DyAl3C3 (Pbca), (011) surface; r2SCAN+rVV10 (remark: perhaps lowered by a distortion); surface energy: 2.3 J/m²